First-principles data

Within PBE, HfZrO₄ (P4̄m2, No. 115) ((001) plane strained biaxially by +1.6%, remaining dimensions unchanged) is found to have a strain energy of 9.488 meV per atom and a mean in-plane stress (negative in compression) of 8.522 GPa.
Within MACE-MPA-0 (machine-learned potential), NiO (R3̄m, No. 166) (+1.2% [0001] uniaxial strain) is found to have a strain energy of 1.316 meV per atom and a stress along the uniaxial loading direction (positive for tension) of 3.729 GPa.
Within PBE+D3(BJ), HfSSe (P3m1) (+1.5% biaxial strain in the (0001) plane, other dimensions held) is found to have a strain energy of 4.082 meV per atom and a mean in-plane stress (negative in compression) of 2.229 GPa.
A 2D slab of In₆Se₅S (ε = +2% along the shortest lattice translation, zero transverse strain) was studied in CHGNet 0.3.0 (machine-learned potential), where its strain energy equals 0.329 meV per atom and its in-plane uniaxial stress (+ tensile, − compressive) equals 0.320 N/m.
Within PBE+D3(BJ), InP (+2.4% [001] uniaxial strain) is found to have a strain energy of 2.559 meV per atom and a stress along the uniaxial loading direction (positive for tension) of 1.384 GPa.
Within PET-OMat-S (machine-learned potential), Mn₃CuAs₂ (P4mm, No. 99) (+1.2% [110] uniaxial strain) is found to have a strain energy of 1.004 meV per atom and a stress along the uniaxial loading direction (positive for tension) of 1.907 GPa.
FeCoPtNi (Pmmm, No. 47) (-1% [010] uniaxial strain) was studied in EAM (force field), where its strain energy equals 0.222 meV per atom and its stress along the uniaxial loading direction (positive for tension) equals -0.595 GPa.
Within PBE, a 2D slab of HfS₂ (uniaxial ε = +1% along the shortest lattice translation) is found to have a strain energy of 0.816 meV per atom and an in-plane uniaxial stress (+ tensile, − compressive) of 0.756 N/m.